| formula | space group | theory | result |
|---|---|---|---|
| MgZnSe2 | Pmma | PBEsol | G_VRH 17.60 GPa; isotropic Young's modulus in the Voigt–Reuss–Hill (VRH) scheme 47.64 GPa; Hill-averaged Poisson ratio 0.353; polycrystalline longitudinal elastic wave velocity vl 4.099 km s⁻¹; aggregate shear-wave velocity VS 1.951 km s⁻¹ |
| Mg2Cd3ZnO6 | C2 | SevenNet-l3i5 (machine-learned potential) | G_VRH 21.46 GPa; isotropic Young's modulus in the Voigt–Reuss–Hill (VRH) scheme 59.17 GPa; highest Γ-point phonon frequency of the simulation cell 598.3 cm^-1; ΔH_mix relative to Mg5ZnO6 (P-4m2) and Cd5ZnO6 (P-4m2) 11.38 meV per atom; Hill-averaged Poisson ratio 0.379; polycrystalline longitudinal elastic wave velocity vl 5.074 km s⁻¹ |
| Li3Mg2BiO6 | C2/m | PBEsol | G_VRH 59.32 GPa; isotropic Young's modulus in the Voigt–Reuss–Hill (VRH) scheme 148.1 GPa; Hill-averaged Poisson ratio 0.248; polycrystalline longitudinal elastic wave velocity vl 5.839 km s⁻¹; aggregate shear-wave velocity VS 3.379 km s⁻¹ |
| Ga3P2Sb | Imm2 | PBEsol | G_VRH 44.03 GPa; isotropic Young's modulus in the Voigt–Reuss–Hill (VRH) scheme 109.5 GPa; Hill-averaged Poisson ratio 0.243; HV (empirical estimate) 6.649 GPa; polycrystalline longitudinal elastic wave velocity vl 5.193 km s⁻¹ |
| Zn5S2Se2Te | #44 | Stillinger-Weber (force field) | G_VRH 34.88 GPa; isotropic Young's modulus in the Voigt–Reuss–Hill (VRH) scheme 92.32 GPa; Hill-averaged Poisson ratio 0.324; polycrystalline longitudinal elastic wave velocity vl 5.228 km s⁻¹; aggregate shear-wave velocity VS 2.670 km s⁻¹; Debye temperature from elastic constants 313.3 K |
| BeAl2SiN4 | I-42m | PBEsol | G_VRH 136.5 GPa; isotropic Young's modulus in the Voigt–Reuss–Hill (VRH) scheme 336.6 GPa; stiffness matrix element C11 311.0 GPa; stiffness matrix element C12 153.3 GPa; stiffness matrix element C13 157.2 GPa |
| Lu2SnSe | R-3m | PET-OMat-S (machine-learned potential) | G_VRH 22.66 GPa; isotropic Young's modulus in the Voigt–Reuss–Hill (VRH) scheme 60.70 GPa; stiffness matrix element C11 80.88 GPa; stiffness matrix element C12 50.43 GPa; stiffness matrix element C13 51.72 GPa; stiffness matrix element C33 102.3 GPa |
| SnCdCs2Br6 | #225 | BEEF-vdW | G_VRH 9.55 GPa; isotropic Young's modulus in the Voigt–Reuss–Hill (VRH) scheme 24.86 GPa; stiffness matrix element C11 37.78 GPa; stiffness matrix element C12 12.48 GPa; stiffness matrix element C44 7.90 GPa |
| SnCdAg2S2Se2 | #42 | PET-OMAD-S (machine-learned potential) | G_VRH 14.67 GPa; isotropic Young's modulus in the Voigt–Reuss–Hill (VRH) scheme 40.40 GPa; Hill-averaged Poisson ratio 0.377; polycrystalline longitudinal elastic wave velocity vl 3.685 km s⁻¹; aggregate shear-wave velocity VS 1.638 km s⁻¹; Debye temperature from elastic constants 187.2 K |
| Ru4Al3Ge | Im-3m | PET-OMAD-S (machine-learned potential) | G_VRH 104.5 GPa; isotropic Young's modulus in the Voigt–Reuss–Hill (VRH) scheme 269.1 GPa; highest Γ-point phonon frequency of the simulation cell 351.5 cm^-1; ΔH_mix relative to RuAl (Pm-3m) and RuGe (Pm-3m) -41.05 meV per atom; Hill-averaged Poisson ratio 0.287; polycrystalline longitudinal elastic wave velocity vl 6.302 km s⁻¹ |
| MnAl5 | P-62m | PBEsol | G_VRH 64.33 GPa; isotropic Young's modulus in the Voigt–Reuss–Hill (VRH) scheme 163.9 GPa; stiffness matrix element C11 211.3 GPa; stiffness matrix element C12 96.60 GPa; stiffness matrix element C13 64.33 GPa; stiffness matrix element C33 215.2 GPa |
| GaPtV | #216 | vdW-DF3-opt1 | G_VRH 55.89 GPa; isotropic Young's modulus in the Voigt–Reuss–Hill (VRH) scheme 151.3 GPa; stiffness matrix element C11 220.6 GPa; stiffness matrix element C12 147.2 GPa; stiffness matrix element C44 74.10 GPa |
| Sr2SI2 | R-3m | PET-OMAD-S+D3(BJ) (machine-learned potential) | G_VRH 13.39 GPa; isotropic Young's modulus in the Voigt–Reuss–Hill (VRH) scheme 33.91 GPa; stiffness matrix element C11 48.26 GPa; stiffness matrix element C12 14.13 GPa; stiffness matrix element C13 14.48 GPa; stiffness matrix element C33 36.73 GPa |
| Cu4ZrMg | #216 | SevenNet-l3i5 (machine-learned potential) | G_VRH 45.05 GPa; isotropic Young's modulus in the Voigt–Reuss–Hill (VRH) scheme 120.2 GPa; stiffness matrix element C11 168.4 GPa; stiffness matrix element C12 97.28 GPa; stiffness matrix element C44 52.77 GPa; Hill-averaged Poisson ratio 0.334 |
| Mg6SiO8 | #225 | PET-OMat-S (machine-learned potential) | G_VRH 106.0 GPa; isotropic Young's modulus in the Voigt–Reuss–Hill (VRH) scheme 254.9 GPa; stiffness matrix element C11 256.2 GPa; stiffness matrix element C12 86.20 GPa; stiffness matrix element C44 122.8 GPa; Hill-averaged Poisson ratio 0.203 |
| HgCd2ZnSe4 | #8 | PET-MAD-S 1.6 (machine-learned potential) | G_VRH 17.11 GPa; isotropic Young's modulus in the Voigt–Reuss–Hill (VRH) scheme 46.04 GPa; highest Γ-point phonon frequency of the simulation cell 196.8 cm^-1; ΔH_mix relative to CdHgSe2 (Cm) and ZnCdSe2 (Cm) 6.148 meV per atom; Hill-averaged Poisson ratio 0.345; polycrystalline longitudinal elastic wave velocity vl 3.445 km s⁻¹ |
| SnTi4C2Se | #187 | MACE-MPA-0 (machine-learned potential) | G_VRH 106.6 GPa; isotropic Young's modulus in the Voigt–Reuss–Hill (VRH) scheme 262.7 GPa; stiffness matrix element C11 310.6 GPa; stiffness matrix element C12 102.2 GPa; stiffness matrix element C13 88.12 GPa; stiffness matrix element C33 293.6 GPa |
| Cd4Br3Cl5 | #6 | PET-OMAD-S+D3(BJ) (machine-learned potential) | G_VRH 11.57 GPa; isotropic Young's modulus in the Voigt–Reuss–Hill (VRH) scheme 30.01 GPa; highest Γ-point phonon frequency of the simulation cell 229.3 cm^-1; ΔH_mix relative to CdBr2 (R-3m) and CdCl2 (R-3m) 2.593 meV per atom; Hill-averaged Poisson ratio 0.297 |
| NaLa2TaO6 | R3 | MACE-MPA-0+D3(BJ) (machine-learned potential) | G_VRH 45.28 GPa; isotropic Young's modulus in the Voigt–Reuss–Hill (VRH) scheme 111.9 GPa; stiffness matrix element C11 175.6 GPa; stiffness matrix element C12 78.34 GPa; stiffness matrix element C13 29.73 GPa; stiffness matrix element C33 79.23 GPa |
| GaBNP | #26 | r2SCAN | G_VRH 112.1 GPa; isotropic Young's modulus in the Voigt–Reuss–Hill (VRH) scheme 275.6 GPa; Hill-averaged Poisson ratio 0.229; HV (empirical estimate) 16.93 GPa; polycrystalline longitudinal elastic wave velocity vl 8.509 km s⁻¹ |
| Cd5HgSe2Te4 | C2 | Stillinger-Weber (force field) | G_VRH 21.31 GPa; isotropic Young's modulus in the Voigt–Reuss–Hill (VRH) scheme 55.34 GPa; highest Γ-point phonon frequency of the simulation cell 232.0 cm^-1; ΔH_mix relative to Hg3SeTe2 (I-4m2) and Cd3SeTe2 (I-4m2) 3.942 meV per atom; Hill-averaged Poisson ratio 0.298; polycrystalline longitudinal elastic wave velocity vl 3.451 km s⁻¹ |
| Ga5As4Sb | #8 | GFN1-xTB (tight binding) | G_VRH 27.75 GPa; isotropic Young's modulus in the Voigt–Reuss–Hill (VRH) scheme 71.43 GPa; Hill-averaged Poisson ratio 0.287; HV (empirical estimate) 4.191 GPa; polycrystalline longitudinal elastic wave velocity vl 4.261 km s⁻¹; aggregate shear-wave velocity VS 2.329 km s⁻¹ |
| GaAl3PAsSb2 | #38 | PBEsol | G_VRH 35.08 GPa; isotropic Young's modulus in the Voigt–Reuss–Hill (VRH) scheme 88.86 GPa; highest Γ-point phonon frequency of the simulation cell 379.5 cm^-1; ΔH_mix relative to Ga4PAsSb2 (Amm2) and Al4PAsSb2 (Amm2) 6.857 meV per atom; Hill-averaged Poisson ratio 0.267; HV (empirical estimate) 5.297 GPa |
| Mo2LaSi2C | #123 | PET-OMAD-S (machine-learned potential) | G_VRH 90.14 GPa; isotropic Young's modulus in the Voigt–Reuss–Hill (VRH) scheme 227.5 GPa; stiffness matrix element C11 349.6 GPa; stiffness matrix element C12 81.36 GPa; stiffness matrix element C13 84.95 GPa; stiffness matrix element C33 248.9 GPa |
| SnAu2Pd2 | #139 | PET-OMAD-S (machine-learned potential) | G_VRH 17.23 GPa; isotropic Young's modulus in the Voigt–Reuss–Hill (VRH) scheme 49.82 GPa; stiffness matrix element C11 155.2 GPa; stiffness matrix element C12 154.1 GPa; stiffness matrix element C13 146.5 GPa; stiffness matrix element C33 190.3 GPa |
| HgZnGe2O6 | #146 | SevenNet-l3i5+D3(BJ) (machine-learned potential) | G_VRH 83.53 GPa; isotropic Young's modulus in the Voigt–Reuss–Hill (VRH) scheme 217.8 GPa; stiffness matrix element C11 341.8 GPa; stiffness matrix element C12 154.1 GPa; stiffness matrix element C13 105.7 GPa; stiffness matrix element C33 270.9 GPa |
| AuK3Rb2O2Te | #25 | SevenNet-0 (machine-learned potential) | G_VRH 10.21 GPa; isotropic Young's modulus in the Voigt–Reuss–Hill (VRH) scheme 26.33 GPa; Hill-averaged Poisson ratio 0.290; polycrystalline longitudinal elastic wave velocity vl 3.052 km s⁻¹; aggregate shear-wave velocity VS 1.661 km s⁻¹; Debye temperature from elastic constants 173.5 K |
| RhCaO6I | #149 | MACE-MPA-0+D3(BJ) (machine-learned potential) | G_VRH 47.54 GPa; isotropic Young's modulus in the Voigt–Reuss–Hill (VRH) scheme 121.8 GPa; stiffness matrix element C11 195.1 GPa; stiffness matrix element C12 75.17 GPa; stiffness matrix element C13 58.63 GPa; stiffness matrix element C33 104.3 GPa |
| LaAuIn5 | P4/mmm | SevenNet-l3i5 (machine-learned potential) | G_VRH 10.50 GPa; isotropic Young's modulus in the Voigt–Reuss–Hill (VRH) scheme 29.71 GPa; stiffness matrix element C11 72.20 GPa; stiffness matrix element C12 49.71 GPa; stiffness matrix element C13 51.86 GPa; stiffness matrix element C33 70.21 GPa |
| SnHgCu2S2Te2 | #5 | PET-OMAD-S (machine-learned potential) | G_VRH 20.13 GPa; isotropic Young's modulus in the Voigt–Reuss–Hill (VRH) scheme 54.13 GPa; highest Γ-point phonon frequency of the simulation cell 303.4 cm^-1; Hill-averaged Poisson ratio 0.345; polycrystalline longitudinal elastic wave velocity vl 3.644 km s⁻¹; aggregate shear-wave velocity VS 1.774 km s⁻¹ |
| Ga7P3AsSb3 | #160 | PBEsol | G_VRH 36.85 GPa; isotropic Young's modulus in the Voigt–Reuss–Hill (VRH) scheme 92.73 GPa; stiffness matrix element C11 116.0 GPa; stiffness matrix element C12 41.39 GPa; stiffness matrix element C13 31.68 GPa; stiffness matrix element C33 133.9 GPa |
| Ga3Zn2La | #191 | MACE-MPA-0 (machine-learned potential) | G_VRH 26.65 GPa; isotropic Young's modulus in the Voigt–Reuss–Hill (VRH) scheme 70.58 GPa; stiffness matrix element C11 94.77 GPa; stiffness matrix element C12 46.08 GPa; stiffness matrix element C13 49.29 GPa; stiffness matrix element C33 130.1 GPa |